DFT results

| crystal | symmetry | case | functional | remark | volume [Å³ per atom] |
|---|---|---|---|---|---|
| BeAu₂I₃Br | Cm, monoclinic | - | GGA-PBEsol | - | 31.6 |
| ordered Ta₅Mo₀.₅W₀.₅ | P1̄, triclinic | - | PET-OMat-S (machine-learned potential) | - | 17.8 |
| ordered Sr₀.₅Ca₀.₅S₀.₅Se₀.₅ | R3m, rhombohedral | - | LC-ωPBE | - | 26.5 |
| ScZnGaAl | Pmmm, orthorhombic | - | LDA | - | 15.7 |
| ordered Pd₂Ag₂Al₀.₅Ga₀.₅ | Cmmm, orthorhombic | - | r²SCAN | - | 15.5 |
| HfTaInAl | P4mm, tetragonal | - | HSEsol | - | 18.4 |
| MgCdO2 | Pmmn | - | r²SCAN | - | 11.3 |
| ordered AlP₀.₂As₀.₄Sb₀.₄ | Imm2, orthorhombic | - | GGA-PBEsol | - | 24.6 |
| CuScTe2 | I-42d | - | HSE06 | - | 30.8 |
| Ta₂Cu₃IrAl₂ | P4mm, tetragonal | - | GGA-PBEsol | - | 13.9 |
| RbTaF₃ | Pm3̄m, cubic | -2.25% biaxial strain parallel to (001) | r²SCAN | - | 15.7 |
| RuAl₇ | Pmmm, orthorhombic | - | GAM | - | 14.8 |
| RbLi₂ScAs₂ | P3̄m1, trigonal | - | LDA | - | 21.1 |
| Mg₃SSe₂ | Immm, orthorhombic | - | SOGGA11 | - | 19.4 |
| Sc₂SbS | C2/m, monoclinic | - | AM05 | - | 20.6 |
| ordered MgScMo₀.₅W₀.₅O₄ | C2/m, monoclinic | ε_[010] = -0.75%, uniaxial | r²SCAN | not the ground state | 11.6 |